Relaxed structures from a DFT study of the gas-phase protolysis Ta(OH)2Cl3 + H2O → Ta(OH)3Cl2 + HCl

They can include metastable forms and fragments. Learned potentials proposed many of the starting structures.

A free molecule (3 Cl, 2 H, 2 O and 1 Ta atoms, singlet), relaxed in ωB97X-D3(BJ):
8
pbc="F F F"
Ta 0.209 -0.121 -0.168
Cl 0.101 -2.412 -0.731
Cl 0.077 0.393 -2.406
Cl 2.241 -0.498 0.838
O -1.373 -0.381 0.821
H -1.772 -1.261 0.843
O 0.228 1.672 0.306
H 0.289 2.608 0.497

The reactants' complex (3 Cl, 4 H, 3 O and 1 Ta atoms, singlet), relaxed in ωB97X-D3(BJ):
11
pbc="F F F"
Ta -0.143 -0.386 0.227
Cl -2.298 0.498 -0.096
Cl 2.228 -0.43 0.136
Cl 0.118 1.07 2.099
O -0.528 -1.849 1.312
H -0.625 -1.882 2.27
O -0.168 -1.28 -1.408
H 0.26 -1.435 -2.252
O 0.327 1.56 -0.93
H -0.35 2.226 -0.734
H 1.179 1.908 -0.625
